DFT results

1. SiOCH model surface of methylated a-SiO2 (2.8 Si-CH3/nm², 1.4 OH/nm²), reaction [C4H7O2]* + Ru(EtCp)2 → EtCp* + [C4H7O2]Ru(EtCp) (Ru(EtCp)2 = bis(ethylcyclopentadienyl)ruthenium) at a full inhibitor layer of butanoic acid (bound by nPrCOOH + OH* → C4H7O2* + H2O; 0.7 per nm²), 1.45 nm² cell, gas at 10 Pa: transition-state theory on ωB97M-V//r2SCAN+rVV10 (remark: not checked against measurements; a higher saddle may lie on the way; from a constrained structure, not a true saddle; one patch of a glass that a learned potential made; the slab may have a lower form; with estimated vibrations) log10 of the rate constant of the reaction from the adsorbed state in s⁻¹ (250 °C) -17.2
2. W(110) (clean surface), reaction HfCp(NMe2)3 → Hf(C5H5)(NMe2)2* + NMe2* (HfCp(NMe2)3 = (cyclopentadienyl)tris(dimethylamido)hafnium) at a full inhibitor layer of butyl(dimethylamino)dimethylsilane (bound by SiMe2(nBu)(NMe2) → SiC8H20N* + ½ H2; 2.0 per nm²), less one molecule per cell,, 1.48 nm² cell, gas at 10 Pa: transition-state theory on optB88-vdW//r2SCAN+rVV10 (remark: not checked against measurements; from a constrained structure, not a true saddle; the top may be a constrained point on the way into the layer; with estimated vibrations) log10 of the rate constant of the reaction from the adsorbed state in s⁻¹ (250 °C) -2.0